Calculated properties

formula, case, method, remark, separation of the rhodium atom from its closest neighbor [angstrom]
"interstitial Rh impurity in hydrogenated silicon nitride dielectric (amorphous SiN:H, [H] = 20 at.%)", "in the +1 charge state, mean over the most stable site of each cell", DFT (r2SCAN), this method missed its lab check; the glass is a bond-switching model, 1.55
added Rh atom in a-HfO2, "in the +3 charge state, mean over the most stable site of each cell", DFT (r2SCAN), this method missed its lab check; a learned potential made the glass, 1.99